DFT results

amorphous Ga-Zn oxide (Ga:Zn = 5:1), O atom (bonded to 3 Ga and 1 Zn; to 2 Ga and 1 Zn without the defect; 2.88 Å from the defect) at an O vacancy (charge +2; the missing O was bonded to 2 Ga and 1 Zn; nearest metals Zn at 2.2 Å, Ga at 2.4 Å, Ga at 2.9 Å, Zn at 3.3 Å and Ga at 3.3 Å); r²SCAN (remark: such values missed their lab check; a learned potential made the glass; includes a lasting rearrangement of the glass); quadrupole coupling C_Q of ¹⁷O 5.64 MHz; field-gradient asymmetry η 0.28
amorphous Ga-Zn-O with Ga:Zn = 1:2, O atom (bonded to 2 Ga and 1 Zn at 1.80 to 1.96 Å), defect-free, quenched sample 7; r²SCAN (remark: such values missed their lab check; a learned potential made the glass); quadrupole coupling C_Q of ¹⁷O 5.36 MHz; field-gradient asymmetry η 0.64